First-principles data

Formula & Space group & System & Functional & Surface energy σ [J/m²] \\
\hline
InPd$_{2}$Zr$_{3}$ & P4/mmm & (110) surface plane, 6.6 Å film & r2SCAN+rVV10 & 1.6 \\